{"formula": "Cr3NiO6", "sg": "P1", "xc": "r2SCAN+U", "net magnetic moment μ [μ_B/atom]": 0.60}